Simulation summary

According to DFT (PBEsol), Sc₂AsSe (P6₃/mmc) has a compression modulus of 91 GPa.

At the GAM level, KIrSe2 (P-3m1) shows a compression modulus of 52 GPa.

At the SevenNet-l3i5 (machine-learned potential) level, Co₂YSiAs (I4mm) shows a compression modulus of 134 GPa.

At the DFT (PBEsol) level, ordered In₀.₈Ga₀.₂As₀.₄Sb₀.₆ (R3m) shows a compression modulus of 48 GPa.

At the PET-OMAD-S (machine-learned potential) level, AlGa₂AsS₃ (Cm) shows a compression modulus of 37 GPa.

According to MACE-MPA-0 (machine-learned potential), CaZn₂GaAl intermetallic (Imm2) has a compression modulus of 54 GPa.

According to DFT (PBEsol), PtNi₂Pb intermetallic (I-4m2) has a compression modulus of 181 GPa.

According to PET-OMat-S (machine-learned potential), Ta₂V₃Fe intermetallic (R-3m) has a compression modulus of 203 GPa.

According to Stillinger-Weber (force field), ordered Hg₀.₄Cd₀.₆S₀.₄Te₀.₆ (Imm2) has a compression modulus of 48 GPa.

According to MACE-MPA-0 (machine-learned potential), Ga₂Gd₆CO (Fm-3m) has a compression modulus of 83 GPa.

At the Stillinger-Weber (force field) level, ordered Cd₀.₂Hg₀.₈Se₀.₂Te₀.₈ (R3m) shows a compression modulus of 44 GPa.

At the DFT (r2SCAN) level, VWNbRu intermetallic (F-43m) shows a compression modulus of 255 GPa.

According to DFT (r2SCAN), ordered InP₀.₂₅As₀.₇₅ (I-42m) has a compression modulus of 60 GPa.

At the DFT (PBEsol) level, TiTa₂Mn₃ intermetallic (P4/mmm) shows a compression modulus of 234 GPa.

At the DFT (r2SCAN) level, B2PN (R3m) shows a compression modulus of 225 GPa.

According to PET-OMat-S+D3(BJ) (machine-learned potential), Nowotny–Juza ZnLiP has a compression modulus of 74 GPa.

According to DFT (PBEsol), Fr4AgBr3 (Cmmm) has a compression modulus of 11 GPa.

At the PET-OMAD-S (machine-learned potential) level, Ir₃Na₃Se₅S (Cm) shows a compression modulus of 60 GPa.

According to DFT (r2SCAN), PbAg₂GeS₂Se₂ (C2) has a compression modulus of 36 GPa.

At the PET-OMat-S (machine-learned potential) level, GdSc3In2N6 (P3m1) shows a compression modulus of 172 GPa.

According to PET-OMAD-S (machine-learned potential), TiW₃ intermetallic (Fm-3m) has a compression modulus of 241 GPa.

According to DFT (PBEsol), Ta7WN8 (P-3m1) has a compression modulus of 361 GPa.

According to DFT (PBEsol), NaLiAgP (sodium lithium silver phosphide) (F-43m) has a compression modulus of 57 GPa.

At the DFT (PBEsol) level, In₂Ga₅As₇ (indium gallium arsenide) (R3m) shows a compression modulus of 64 GPa.